Simulation summary

At the PBEsol level, niningerite (magnesium sulfide) (+2.25% biaxial strain in the (111) plane) shows a mean electronic relative permittivity of 5.491, a long-wavelength refractive index (mean over directions) of 2.343 and a birefringence (extraordinary less ordinary index) of -0.013. Measurements on unstrained MgS (B1, Fm-3m) find a refractive index of 2.271 (at 589 nm). Measurements on unstrained MgS (rock-salt, Fm-3m) find an electronic permittivity of 5.11.